DFT results

When Ag randomly substituted for Mo in Mo (Im-3m, cubic) (N_defects/N_sites = 3.0/100) is calculated with r2SCAN on PBEsol geometries, the rough share of the projected density of states at the Fermi level (on Mo) is 98 % and the rough share of the projected density of states at the Fermi level (on Ag) is 2 %.
We ran r2SCAN on PBEsol geometries on La randomly substituted for Si in LaSi2 (I41/amd, tetragonal) (6.2 defects per 100 lattice sites, i.e. 9% of the Si sublattice) (remark: from only two cells; the lattice partly rebuilt itself on relaxing; a cell changed shape, which a film might not allow) and found that its rough share of the projected density of states at the Fermi level (on La) is 68 % and its rough share of the projected density of states at the Fermi level (on Si) is 32 %.